Q: What does DFT (LDA) give for Mg substituting for Nb in 1T-NbS2 [P-3m1] (25% Mg)?
A: The electronic DOS in a window of about ±0.4 eV centered on the Fermi energy is 0.312 states/eV per atom.

Q: What does r²SCAN-L give for the point defect V_Pd^{×} in intermetallic Sc2PtPd [P4/mmm] (32-atom cell)?
A: The electronic DOS in a window of about ±0.4 eV centered on the Fermi energy is 0.690 states/eV per atom.

Q: What does DFT-r2SCAN give for a neutral Cu vacancy in CuNiIrS4 [Imma] (28-atom cell)?
A: The electronic DOS in a window of about ±0.4 eV centered on the Fermi energy is 0.471 states/eV per atom.

Task: estimate the DFT-HSE06 result for La2Au4Zn2AlGa [C222].
Answer: electronic DOS in a window of about ±0.4 eV centered on the Fermi energy 0.523 states/eV per atom and enthalpy of mixing ΔH_mix from the I-4m2 end members LaAu2ZnAl and LaAu2ZnGa -1.784 meV per atom